When a C atom (in C4H10AlO4; bonded to 3 H and Al) of the adsorbed product of the step O-AlMe(OiPr)* + O3 → O-AlMe(OCMe2-OOOH)* (earlier: AlMe2(OiPr) monomer binds at O-H and loses Me as CH4) on hydroxylated α-Al$_{2}$O$_{3}$(0001) (15.3 bridging OH/nm²) (surface coverage 0.73 nm⁻²) is calculated with r2SCAN ΔSCF on r2SCAN+rVV10 geometries (remark: not checked against measurements; the product may have lower forms), the shift in C 1s binding energy from that of C bonded to 3 H and Al in dimethylaluminum isopropoxide (DMAI) vapor is -2.25 eV, the initial-state part of the C 1s shift (relative to C bonded to 3 H and Al in gaseous AlMe2(OiPr)) is -1.34 eV and the final-state (screening) component of the C 1s core-level shift relative to C bonded to 3 H and one Al neighbour in gaseous dimethylaluminium isopropoxide is -0.91 eV.
When Ti-site Ni in anatase TiO$_{2}$ (space group I4$_{1}$/amd) (spin-polarized, total moment 2 μB at charge state +2 and 1 μB at charge state +1) is calculated with DD-r2SCAN (remark: the same atoms are lower as another defect), the total mass-weighted distortion ΔQ (+2/+1) is 2.44 amu^½ Å and the maximum atomic displacement between charge states +2 and +1 is 0.26 Å.